First-principles data

formula	space group	system	functional	remark	surface formation energy [J/m^2]
wurtzite CdS (10-10) surface	P63mc	slab thickness = 3.6 Å	AM05	doubtful: it includes the strain energy of another functional's geometry	0.2